DFT results

With HSE06+D3(BJ), we obtain for Ga substituting for As (site 1 of 2) in monoclinic As2Se3 [P21/c] (1 in 16) (remark: doubtful: it includes the strain energy of another functional's geometry) a ΔE_sub of -0.4 eV. With r2SCAN+D3(BJ)-ATM, we obtain for a tin substitutional on tellurium in zinc-blende magnesium telluride (1 out of 27) a M_tot per cell of 2 μB and a highest spin moment of any atom of 0.605 μB. Calculations on the (010) face of magnesium cadmium telluride (MgCd₅Te₆) [Cm] (13.7 Å slab) with BLYP (remark: doubtful: it includes the strain energy of another functional's geometry) yield a surface energy per unit area of 0.2 J/m². With MS0, we obtain for the (001) face of RbInPo [Cmcm] (8.3 Å slab) (remark: doubtful: it includes the strain energy of another functional's geometry) a surface energy per unit area of 0.3 J/m². Calculations on a rhenium substitutional on molybdenum in MoSi₂ (molybdenum disilicide) [Pnma] (25% Re substitution) with DFT (r2SCAN) yield a DOS within ~0.4 eV of E_F of 0.183 states/eV per atom. With r2SCAN+D3(BJ), we obtain for the (100) face of Pd-In-Al compound Pd₈InAl₂ [C2/m] (6.4 Å slab) (remark: doubtful: it includes the strain energy of another functional's geometry) a surface energy per unit area of 2.1 J/m². Calculations on MgHgZnCdS₄ [Cm] with DFT (PBEsol) yield an E_form of -0.7 eV atom⁻¹. With hybrid DFT (HSE06), we obtain for Pb substituting for Al in Ca3Al2P4 [C2/c] (1 in 8) a ΔE_sub of 3.2 eV.